Simulation summary

| Compound | Symmetry | Method | Remark | Highest optical phonon frequency at Γ [cm⁻¹] |
|---|---|---|---|---|
| CaScPt₂Al | I4̄m2 | DFT-PBEsol | without LO-TO splitting | 326 |
| Ti₄WCo₃ | P4/mmm | DFT-PBEsol | without LO-TO splitting | 334 |